r2SCAN+rVV10 predicts that C6H3Cl3 [No. 15] (under an applied pressure of 4 GPa) has a reciprocal of the direction-averaged inverse hole effective mass of 1.355 m₀.
rev-vdW-DF2 predicts that MoPtSe4 [No. 12] has a volume per atom of 21 Å³/atom.
PET-OMAD-S (machine-learned potential) gives CaGa2Se2Te2 [Cccm] a volume per atom of 27 Å³/atom.
DFT-PBEsol gives Mo2NV [No. 194] a heat of formation of -0.1 eV/atom.
DFT-PBEsol predicts that Ba2LaO6Ta [No. 25] has a mass per unit volume of 6.476 g/cc, an average nearest-neighbour interatomic distance of 2.132 angstrom, a lattice parameter along the a axis of 4.048 angstrom, a lattice parameter b of 7.940 angstrom, a unit-cell parameter c of 5.508 angstrom and a mean bond length between the La site and its 5 nearest neighbours of 2.313 angstrom.
DFT (r2SCAN) gives BiInO8Sb2 [No. 82] a calculated Eg (direct) of 2.761 eV.
DFT-PBEsol predicts that Al10CuNi8Rh [No. 139] ((001) biaxial strain, ε = +1.5%) has a DOS within ~0.4 eV of EF of 0.422 states/eV per atom, an energy relative to the unstrained structure of 2.885 meV atom⁻¹ and an avg. in-plane stress (+ = tension) of 2.336 GPa.
DFT (r2SCAN) gives CoNi3V2 [No. 123] a DOS within ~0.2 eV of EF of 0.804 states/eV per atom, a spin polarization ratio near the Fermi energy of -18.56 %, a Voigt–Reuss–Hill shear modulus of 76.75 GPa, a Young's modulus E in the Hill approximation of 204.9 GPa, an elastic stiffness constant C11 of 385.3 GPa and an elastic stiffness constant C12 of 37.39 GPa.
DFT (LDA) predicts that CuVO3 [Im-3] (+0.8% biaxial strain in the (111) plane) has a DOS within ~0.4 eV of EF of 0.555 states/eV per atom.
PET-OMAD-S (machine-learned potential) gives Al6TaV [No. 65] a transverse acoustic velocity vT in polycrystalline form of 4.079 km s⁻¹ and a θD^el of 543.8 K.
DFT-PBEsol gives C5CrMoSi3 [No. 160] a DOS within ~0.2 eV of EF of 0.176 states/eV per atom, a spin polarization ratio near the Fermi energy of 18.42 % and a maximum spin magnetic moment on a single atom of 1.936 Bohr magnetons.
DFT (r2SCAN) gives Cd4Hg3Se3Te4 [No. 160] a lattice parameter along the a axis of 4.523 angstrom, a unit-cell parameter c of 77.35 angstrom, a mass per unit volume of 6.539 g/cc and an average nearest-neighbour interatomic distance of 2.742 angstrom.
TM predicts that CaIn9Ir2 [No. 191] has a DOS within ~0.4 eV of EF of 0.309 states/eV per atom.
DFT (LDA) gives Zr3C2 [P4/mbm] (on the lattice of Zr3B2) a calculated Eg of 0.0 eV.
SOGGA11 predicts that WCoPt2 [I4/mmm] (spins ferromagnetic) (remark: doubtful: it includes the strain energy of another functional's geometry) has a heat of formation of -0.2 eV/atom.
DFT (r2SCAN) gives LuO6SbZn2 [No. 12] a calculated Eg (direct) of 2.372 eV.
DFT-PBEsol gives IrNiPd4 [Amm2] (+0.75% biaxial strain in the (001) plane) a DOS within ~0.2 eV of EF of 1.873 states/eV per atom, a spin polarization ratio near the Fermi energy of -32.71 %, a maximum spin magnetic moment on a single atom of 0.880 Bohr magnetons, an energy relative to the unstrained structure of 1.614 meV atom⁻¹ and an avg. in-plane stress (+ = tension) of 2.562 GPa.
DFT (r2SCAN) gives Ba2GaO4 [No. 139] a heat of formation of -2.4 eV/atom.
DFT-PBEsol predicts that Ge3O4 [No. 55] has a θD^el of 356.4 K.
HISS predicts that Br3CsMn [No. 194] ((0001) biaxial strain, ε = -1%) (remark: not the ground state; doubtful) has a reciprocal of the direction-averaged inverse hole effective mass of 0.907 m₀.
hybrid DFT (HSE06) predicts that As4CdGa4Se [No. 160] (ε_[11-20] = +3%, uniaxial) has a volume per atom of 24 Å³/atom.
HSE06+D3 predicts that CO2 [No. 136] (under an applied pressure of 4 GPa) has a lowest optical phonon frequency at Γ (imaginary shown as negative) of 134.6 cm-1.
In experiments on unstrained CdSe (P63mc), a = 4.299, c = 7.015 Å (300 K). In experiments on unstrained CdSe (cadmoselite, wurtzite type, P63mc), the density is 5.66 g/cm³ (X-ray density). hybrid DFT (HSE06) gives hexagonal CdSe (ε_[1-100] = +1.2%, uniaxial) a lattice parameter along the a axis of 4.381 angstrom, a unit-cell parameter c of 7.067 angstrom, a mass per unit volume of 5.459 g/cc, an average nearest-neighbour interatomic distance of 2.662 angstrom, a minimum first-shell coordination distance d_min of Cd of 2.662 angstrom and a distance from cadmium to the furthest atom in its first coordination sphere of 2.667 angstrom.
TM predicts that BiCo2MgO6 [No. 146] has a calculated Eg of 0.0 eV.